Simulation summary

Ni4PtSn (P6/mmm) / r2SCAN meta-GGA / electric field gradient (EFG) V_zz at nickel nuclei -0.93 ×10²¹ V/m² / asymmetry parameter of the electric field gradient at Ni 0.00 / magnitude of e²qQ/h at the Ni site 3.64 MHz / maximum nickel nuclear quadrupole resonance (NQR) frequency 1.82 MHz / electric field gradient (EFG) V_zz at tin nuclei -11.1 ×10²¹ V/m² / asymmetry parameter of the electric field gradient at Sn 0.00
Bi2Fe4O9 (Pbam) / r²SCAN+U / hole effective mass along b 2.1 m_0 / hole effective mass along the a axis 2.8 m_0 / hole effective mass along the c axis 4.0 m_0